According to r2SCAN and r2SCAN+rVV10, In7S10 in R32, rhombohedral has a largest Pockels coefficient of 1.62 pm/V, a largest n3r of 20.7 pm/V and a largest n3r over the permittivity along the field of 2.20 pm/V.
According to r2SCAN, ZrOSe in P2_13, cubic has a largest Pockels coefficient of 3.55 pm/V, a largest n3r of 83.5 pm/V, a largest n3r over the permittivity along the field of 4.46 pm/V and a refractive index of 2.865.
According to r2SCAN, Sr-åkermanite (Sr2MgSi2O7) has a largest Pockels coefficient of 0.20 pm/V, a largest n3r of 0.89 pm/V and a largest n3r over the permittivity along the field of 0.11 pm/V.
According to r2SCAN, Sr4Bi6O19 in I23, cubic has a largest Pockels coefficient of 0.71 pm/V, a largest n3r of 6.65 pm/V, a largest n3r over the permittivity along the field of 0.47 pm/V and a refractive index of 2.113.
According to r2SCAN and r2SCAN+rVV10, MgCdSe2 in R3m, rhombohedral has a largest Pockels coefficient of 2.75 pm/V, a largest n3r of 32.8 pm/V and a largest n3r over the permittivity along the field of 4.09 pm/V.
According to r2SCAN and r2SCAN+rVV10, wurtzite CdTe in P6_3mc, hexagonal has a largest Pockels coefficient of 6.10 pm/V, a largest n3r of 122 pm/V and a largest n3r over the permittivity along the field of 11.7 pm/V.
According to r2SCAN, Al5P3S3 in Pmm2, orthorhombic has a largest Pockels coefficient of 1.11 pm/V, a largest n3r of 15.7 pm/V and a largest n3r over the permittivity along the field of 1.81 pm/V.
According to r2SCAN, BiGaO3 in Cm, monoclinic has a largest Pockels coefficient of 24.9 pm/V, a largest n3r of 292 pm/V and a largest n3r over the permittivity along the field of 9.58 pm/V.